DFT results

According to GGA-PBEsol, CuMnV<sub>2</sub>Se<sub>7</sub> in #5 has a mean radius of the first coordination shell around the selenium site of 2.458 angstrom.